Simulation summary

| formula | symmetry | method | bulk modulus K [GPa] |
|---|---|---|---|
| AlCr₂S₄ | Fd-3m | DFT (r2SCAN) | 89 |
| Sc₂TiCu | P4/mmm | DFT (r2SCAN) | 76 |
| Ba₆Sn₇S₂₀ | C2/c | r2SCAN+rVV10 | 36 |
| PrRhC₂ | Amm2 | DFT (r2SCAN) | 151 |
| Ba2Y2O5 | C2/m | DFT (r2SCAN) | 107 |
| Pd5InSe | P4/mmm | DFT (r2SCAN) | 145 |
| TlSr2CaCu2O7 | P4/mmm | DFT (r2SCAN) | 128 |
| Ir3Se8 | R-3 | DFT (r2SCAN) | 96 |
| HfNi₂B₂ | I4/mmm | DFT (r2SCAN) | 254 |
| Bi2Fe2Al2O9 | Pbam | r2SCAN+U | 101 |
| ZrS3 | P21/m | r2SCAN+rVV10 | 43 |
| PdPtAl₃ | P3m1 | DFT (r2SCAN) | 154 |
| Sr₂Rh₃As₂ | C2/m | DFT (r2SCAN) | 79 |
| Rb₅Cd₂Tl₁₁ | Amm2 | DFT (r2SCAN) | 14 |
| La₄Sn₂P | C2/m | DFT (r2SCAN) | 51 |
| SnIrS | P21/c | DFT (r2SCAN) | 129 |